Calculated properties

With r²SCAN, we obtain for the (001) surface of SnZnO2 in P-1 (22.2 Å film) a VBM depth below vacuum of 5.44 eV.
Calculations on a (11-20)-oriented trigonal MgCdZn2Te4 surface in P3m1, trigonal (6.6 Å thick film) with HSE06 yield a VBM depth below vacuum of 6.08 eV.
Calculations on a (1 0 0)-oriented tetragonal LiFeCl4 surface in I-4, tetragonal (11.1 Å thick film) with LDA yield a VBM depth below vacuum of 7.26 eV.
With HSE12s, we obtain for a (0 1 0)-oriented orthorhombic LiO surface in Pnma, orthorhombic (9.8 Å thick film) a VBM depth below vacuum of 6.54 eV.
Calculations on a (1 1 0)-oriented monoclinic K2HgTe2 surface in C2/m, monoclinic (14.6 Å thick film) with PBEsol+D3 yield a VBM depth below vacuum of 3.48 eV.
With LDA, we obtain for a (0 1 0)-oriented monoclinic Mg6S5Se surface in C2/m, monoclinic (16.6 Å thick film) a VBM depth below vacuum of 5.33 eV.
With r²SCAN, we obtain for the (100) surface of Ge in P43212 (5.9 Å film, hydrogen-capped) a VBM depth below vacuum of 5.35 eV.
With r²SCAN, we obtain for a (11-20)-oriented trigonal InAlPSb surface in P3m1, trigonal (4.2 Å thick film) a VBM depth below vacuum of 5.62 eV.
Calculations on a (1 0 0)-oriented tetragonal FrLiZnPo2 surface in I-4m2, tetragonal (9.1 Å thick film) with PBEsol yield a VBM depth below vacuum of 4.13 eV.
With PBEsol, we obtain for a (1 0 0)-oriented monoclinic SrCuNiF6 surface in C2, monoclinic (5.4 Å thick film) a VBM depth below vacuum of 6.22 eV.
Calculations on an ultrathin sheet of monoclinic VSn2PtS8 in Cm, monoclinic (1 ML) with HSE06+D3(BJ) (remark: doubtful: this k-mesh is coarse for a metal) yield a VBM depth below vacuum of 6.63 eV.
With r2SCAN+D3(BJ)-ATM, we obtain for the (0 0 1) surface plane of baryte (BaSO4) (3.6 Å thick film) a VBM depth below vacuum of 6.68 eV.
Calculations on a (11-20)-oriented rhombohedral BaTiF6 surface in R-3m, rhombohedral (11.1 Å thick film) with vdW-DF-cx yield a VBM depth below vacuum of 8.81 eV.
Calculations on a (1 0 0)-oriented monoclinic SrSnS2 surface in P21/m, monoclinic (4.2 Å thick film) with LDA yield a VBM depth below vacuum of 4.43 eV.
With WC, we obtain for the (100) surface of KAuCl2 in C2/m (12.2 Å film) a VBM depth below vacuum of 6.29 eV.
With HSE06, we obtain for a (0 1 0)-oriented monoclinic InGa3N2Sb2 surface in Cm, monoclinic (3.8 Å thick film) a VBM depth below vacuum of 5.54 eV.
With LDA, we obtain for an ultrathin sheet of monoclinic Bi2Sb2STe5 in P2/m, monoclinic (1 ML) a VBM depth below vacuum of 5.20 eV.
Calculations on a (1 0 0)-oriented tetragonal Pb4GeTe5 surface in I4, tetragonal (15.0 Å thick film) with AM05 yield a VBM depth below vacuum of 4.62 eV.
With HISS+SOC, we obtain for the (100) surface of Cs2TiClBr5 in I4mm (14.9 Å film) a VBM depth below vacuum of 7.52 eV.
With r2SCAN+SOC, we obtain for an antimony-on-bismuth substitution (site 1 of 2) in a sheet of SnGeBi4Te8 (25% Sb substitution) a VBM depth below vacuum of 4.97 eV.
With HSE12s, we obtain for a (10-10)-oriented rhombohedral Na3LaCl6 surface in R-3, rhombohedral (8.1 Å thick film) a VBM depth below vacuum of 7.95 eV.
With LDA, we obtain for a (0 1 0)-oriented monoclinic ZnSnAsSb surface in Cc, monoclinic (8.6 Å thick film) a VBM depth below vacuum of 4.87 eV.
Calculations on an ultrathin sheet of rhombohedral MgPSe3 in R-3, rhombohedral (1 ML) with rVV10 yield a VBM depth below vacuum of 6.02 eV.
With HSE06, we obtain for a (11-20)-oriented corundum-type V2O3 surface (4.8 Å thick film) a VBM depth below vacuum of 4.55 eV.
With LDA+U, we obtain for an ultrathin sheet of trigonal CoBr2 in P-3m1, trigonal (2L) a VBM depth below vacuum of 6.73 eV.
Calculations on an ultrathin sheet of rhombohedral As2SSe2 in R-3m, rhombohedral (1 ML) with TM yield a VBM depth below vacuum of 5.22 eV.
Calculations on a (0 1 0)-oriented orthorhombic GeSi5 surface in Pmn21, orthorhombic (11.6 Å film with H-terminated surfaces) with MS0 yield a VBM depth below vacuum of 5.12 eV.
With HSE06, we obtain for the (100) surface of RbLiZnO2 in I-4m2 (3.5 Å film) a VBM depth below vacuum of 4.93 eV.
With HSE06, we obtain for a (0 1 0)-oriented monoclinic CuZnGaSe3 surface in Cm, monoclinic (7.9 Å thick film) a VBM depth below vacuum of 5.87 eV.
With HSE06, we obtain for a sheet of VSnPt2Se8 in C2/m (1 layer) a VBM depth below vacuum of 6.05 eV.
Calculations on an ultrathin sheet of PbGe2Br6 with HISS yield a VBM depth below vacuum of 7.44 eV.
Calculations on a sheet of PbCN2 in Pnma (1 layer) with TPSS yield a VBM depth below vacuum of 4.39 eV.